DFT results

We ran HISS on a Ge dangling bond (backed by two Ge and one Si) with B in place of the Ge near the interface of SiO2 on relaxed Si0.25Ge0.75(001) (d_int = 0.5 Å (in Si0.25Ge0.75, from interface #2)) (remark: one site in one model; the same calculation in HSE06 missed its lab check) and found that its thermodynamic charge-state transition energy (0/-1) from the valence band top of Si0.25Ge0.75 is 0.73 eV.